Calculated properties

LDA on r²SCAN+rVV10 geometries run on a free-standing (111) film of 6 cation layers cut from polar orthorhombic (Pca21) HfO2, polar axis c, 1×2 cell, with 2 × (OH⁻ added on the positive face and H⁺ added on the negative face), doped with 2 Al for Hf and 1 O vacancy per 90 Å² cell, dopants in the middle layers (remark: not checked against measurements) finished: solution energy (taking up corundum and giving off monoclinic HfO2) = 1.683 eV per Al
LDA on r²SCAN+rVV10 geometries run on a free-standing (111) film of 6 cation layers cut from polar orthorhombic (Pca21) ZrO2, polar axis c, 1×2 cell, with 2 × (OH⁻ added on the positive face and H⁺ added on the negative face), doped with 2 Al for Zr and 1 O vacancy per 92 Å² cell, dopants in the middle layers (remark: not checked against measurements) finished: solution energy (taking up corundum and giving off monoclinic ZrO2) = 1.731 eV per Al